According to PBEsol, Se substituting for As in rock-salt InAs in Fm-3m (1 in 16) has a substitution energy of -1.1 eV. At the rMS-RPBEl level, silicon-site arsenic (As_Si) (site 2 of 2) in palladium silicide in P31m, #157 (sublattice concentration 1/9) (remark: doubtful: it includes the strain energy of another functional's geometry) shows a substitution energy of 0.6 eV. According to PBEsol, silver-site platinum (Pt_Ag) in MgAg₂In in Fm3̄m, #225 (sublattice concentration 1/16) has a substitution energy of -1.2 eV. At the OFR2 level, chromium-site tin (Sn_Cr) (site 1 of 2) in chrome carbide in Cmcm, #63 (sublattice concentration 1/18) (remark: doubtful: it includes the strain energy of another functional's geometry) shows a substitution energy of 5.0 eV. At the PBEsol level, arsenic-site germanium (Ge_As) in Sr₂YAsO₆ in R3̄, #148 (sublattice concentration 1/4) shows a substitution energy of 0.9 eV. According to r2SCAN+D3(BJ), aluminum-site beryllium (Be_Al) (site 4 of 5) in Ga₃Al₅P₂As₆ in R3m, #160 (sublattice concentration 1/15) has a substitution energy of 1.4 eV. At the r2SCAN level, Ge substituting for Hg in HgO in P3221 (1 in 12) (remark: doubtful: it includes the strain energy of another functional's geometry) shows a substitution energy of -1.7 eV. At the HSE06 level, gold-site beryllium (Be_Au) (next to 10 Au and 2 Sn) in Au₅Sn in R32, #155 (sublattice concentration 1/20) (remark: doubtful: it includes the strain energy of another functional's geometry) shows a substitution energy of 0.5 eV.